| Compound | System | Theory | Remark | Result |
|---|---|---|---|---|
| underdense amorphous InGaZnO₄ of density 4.75 g/cm³ | Ga atom (bonded to 4 O at 1.81 to 1.86 Å), non-defective cell, melt-quench realization 5 | r²SCAN | such values missed their lab check; a learned potential made the glass | quadrupole coupling C_Q of ⁷¹Ga 14.7 MHz; field-gradient asymmetry η 0.39 |
| non-crystalline In–Ga–Zn oxide with [In]:[Ga]:[Zn] = 1:2:1 | Ga atom (bonded to 4 O at 1.78 to 1.94 Å), non-defective cell, melt-quench realization 1 | r2SCAN with semicore states | such values missed their lab check; a learned potential made the glass | quadrupole coupling C_Q of ⁷¹Ga 24.2 MHz |
| Ga₂O₃ in the amorphous state | Ga atom (bonded to 4 O; 3.29 Å from the defect) at interstitial H (charge -1; as a hydroxyl; nearest metals Ga at 2.6 Å, Ga at 2.6 Å, Ga at 2.8 Å, Ga at 2.9 Å and Ga at 3.1 Å) | LAK on r2SCAN geometries | such values missed their lab check; a learned potential made the glass; metals trap two of the electrons, and in HSE06 such forms are almost never as stable as charge +1; includes a lasting rearrangement of the glass | quadrupole coupling C_Q of ⁷¹Ga 17.4 MHz |
| amorphous In-Ga oxide (In:Ga = 1:1) | Ga atom (neighbours O at 1.81, 1.82 and 1.88 Å; H at 1.66 Å; nearest metal Ga at 3.01 Å; 1.66 Å from the defect) at an O vacancy holding two H (charge +2; as one H on metal and a hydroxyl; the missing O was bonded to 2 In and 1 Ga; nearest metals Ga at 1.9 Å, In at 2.3 Å, In at 2.3 Å, Ga at 3.6 Å and In at 3.7 Å) | r²SCAN | such values missed their lab check; a learned potential made the glass | quadrupole coupling C_Q of ⁷¹Ga -15.5 MHz; field-gradient asymmetry η 0.50 |
| non-crystalline In–Ga–Zn oxide with [In]:[Ga]:[Zn] = 4:2:3 | Ga atom (bonded to 5 O at 1.86 to 2.07 Å), non-defective cell, melt-quench realization 2 | r2SCAN with semicore states | such values missed their lab check; a learned potential made the glass | quadrupole coupling C_Q of ⁷¹Ga -11.3 MHz |
| non-crystalline In–Ga–Zn oxide with [In]:[Ga]:[Zn] = 2:3:1 | Ga atom (bonded to 4 O; 3.04 Å from the defect) at interstitial H (charge -1; as H on metal; nearest metals Ga at 1.8 Å, In at 2.0 Å, Ga at 2.8 Å, Ga at 3.0 Å and Ga at 3.2 Å) | r²SCAN | such values missed their lab check; a learned potential made the glass; usually not the lowest form at this charge | quadrupole coupling C_Q of ⁷¹Ga -13.7 MHz; field-gradient asymmetry η 0.38 |
| non-crystalline In–Ga–Zn oxide with [In]:[Ga]:[Zn] = 1:3:6 | Ga atom (neighbours O at 1.78, 1.90, 1.93 and 1.97 Å; nearest metal Ga at 2.84 Å; 2.37 Å from the defect) at an O vacancy (charge +2; the missing O was bonded to 1 Ga and 2 Zn; nearest metals Zn at 1.9 Å, Ga at 2.4 Å, Zn at 2.5 Å, Ga at 2.8 Å and Zn at 3.6 Å) | HSE06 on r2SCAN geometries | such values missed their lab check; a learned potential made the glass; the sign means little, as η is near 1 | quadrupole coupling C_Q of ⁷¹Ga 30.8 MHz; field-gradient asymmetry η 0.98 |
| amorphous In-Ga-Zn oxide (In:Ga:Zn = 1:1:4) | Ga atom (bonded to 4 O; 3.45 Å from the defect) at interstitial H (charge -1; as H on metal; nearest metals Ga at 1.6 Å, Zn at 2.6 Å, Zn at 2.9 Å, Zn at 3.0 Å and Zn at 3.0 Å) | LAK on r2SCAN geometries | such values missed their lab check; a learned potential made the glass; usually not the lowest form at this charge | quadrupole coupling C_Q of ⁷¹Ga -9.2 MHz |
| amorphous In-Ga-Zn oxide (In:Ga:Zn = 1:3:2) | Ga atom (bonded to 4 O; 3.54 Å from the defect) at interstitial H (charge -1; as a hydroxyl; nearest metals Ga at 2.4 Å, Zn at 2.6 Å, In at 3.0 Å, Ga at 3.1 Å and Zn at 3.3 Å) | HSE06 on r2SCAN geometries | such values missed their lab check; a learned potential made the glass; metals trap two of the electrons, and in HSE06 such forms are almost never as stable as charge +1; includes a lasting rearrangement of the glass | quadrupole coupling C_Q of ⁷¹Ga 13.3 MHz |
| a-In-Ga-O (cation ratio In:Ga = 3:1) | Ga atom (bonded to 4 O; 3.54 Å from the defect) at an O vacancy (charge 0; the missing O was bonded to 3 In and 1 Ga; nearest metals In at 1.9 Å, In at 2.2 Å, In at 2.5 Å, Ga at 3.1 Å and Ga at 3.5 Å) | HSE06 on r2SCAN geometries | such values missed their lab check; a learned potential made the glass; it may ionize in a larger cell; includes a lasting rearrangement of the glass | quadrupole coupling C_Q of ⁷¹Ga 17.9 MHz |
| non-crystalline In–Ga–Zn oxide with [In]:[Ga]:[Zn] = 2:2:1 | Ga atom (bonded to 4 O at 1.80 to 1.89 Å) (the higher in coupling of 2 such), non-defective cell, melt-quench realization 2 | HSE06 on r2SCAN geometries | such values missed their lab check; a learned potential made the glass | quadrupole coupling C_Q of ⁷¹Ga -20.2 MHz |